Simulation summary

Crystal & Symmetry & Functional & Remark & Formation energy [eV atom⁻¹] & experiment \\
\hline
Zn$_4$Cd$_3$Se$_7$ & #146 & GAM & - & -0.5 & - \\
Tl$_3$La$_3$Se$_2$STe$_3$ & #8 & MACE-MPA-0 (machine-learned potential) & - & -1.3 & - \\
RhSrP & #187 & HSE & - & -1.0 & - \\
MoP$_2$ (molybdenum diphosphide) & #12 & LDA & - & -0.6 & - \\
KGaGeSe2S2 & C2 & PBEsol+D3(BJ) & - & -0.7 & - \\
HP1-SiS2 & P21/c & SCAN+rVV10 & - & -0.8 & SiS2 (Ibam): formation enthalpy = -0.8658 eV/atom (298 K) \\
ZrNbCr4 & F-43m & MS-B86bl & - & 0.1 & - \\
Sr$_3$PbS$_4$ & #123 & r²SCAN & - & -2.0 & - \\
Hg$_4$CdSe$_2$Te$_3$ & #160 & LDA & - & -0.2 & - \\
SnSi2Ge3 & P3m1 & r²SCAN & - & 0.1 & - \\
VTlBa$_2$O$_6$ & #87 & rVV10 & - & -2.4 & - \\
Si$_3$C$_2$Ge & #44 & LAK & doubtful: it includes the strain energy of another functional's geometry & 0.2 & - \\